Calculated properties

Calculations on V8Au (I4/mmm) (+2% uniaxial strain along [001]) with r2SCAN meta-GGA yield a volume of 13.8 Å³ per atom. With HSE06 hybrid DFT, we obtain for rhombohedral Sc₄Co₂NiZn (R-3m) (+3% uniaxial deformation along [1-100]) a N(E) within ~0.2 eV of E_F of 0.523 states/eV per atom, an E_strained − E_unstrained of 6.223 meV per atom and a uniaxial stress (tension positive) of 4.069 GPa. With rev-vdW-DF2, we obtain for CSe2 (Pbcn) (remark: doubtful) an electron effective mass of 1.04 m_0. Calculations on orthorhombic Cu₂In₃Sn (Cmmm) with PET-OMAD-S (machine-learned potential) yield a lowest optical-branch frequency at the BZ center (negative for an imaginary mode) of -46.87 cm⁻¹.